Computed values

r2SCAN-D4//ωB97X-D3(BJ) gives the SiCl3⁻ + GeCl3 fragmentation channel in DEA to gaseous Ge(SiCl3)Cl3 (remark: not checked against measurements) a thermochemical onset at 0 K of -0.02 eV.

CCSD(T)//ωB97X-D3(BJ) predicts that the electron-induced loss of a singly charged chlorine cation from gas-phase SiCl2(NH2) leaving neutral SiCl(NH2) and 2 free electrons (remark: not checked against measurements) has a thermochemical onset at 0 K of 15.54 eV.

r2SCAN-D4//ωB97X-D3(BJ) predicts that the gas-phase ion-pair formation e⁻ + IrCp(C2H4)(CO) → Ir(C2H4)(CO)⁺ + Cp⁻ + e⁻ (remark: not checked against measurements) has a thermochemical onset at 0 K of 10.05 eV.

r2SCAN-D4//ωB97X-D3(BJ) gives dissociative ionization of gas-phase SiClBr3 by electron impact to give SiBr3⁺ + Cl + 2e⁻ (remark: not checked against measurements) a thermochemical onset at 0 K of 12.06 eV.